Simulation summary

HCN adsorbed on Rh(111) was studied in rev-vdW-DF2 (remark: this method missed its lab check), where its adsorption energy (negative if bound) equals -1.53 eV and its formation energy (against CH4(g), NH3(g) and H2(g)) equals 1.68 eV.

Within r2SCAN+rVV10, polar o-Hf0.5Zr0.5O2 with 3.12% of the cations replaced by Sr and 1.56% of the O sites left vacant as compensation (single-domain (001) epitaxial film at +3% in-plane biaxial strain, single Zr16Hf15SrO63 SQS, 1 ∥ long axis, 3 ∥ polarization defined relative to the fluorite phase) (remark: not checked against measurements) is found to have an elastic constant C44 of 77 GPa, an elastic constant C55 of 43 GPa and an elastic constant C66 of 82 GPa.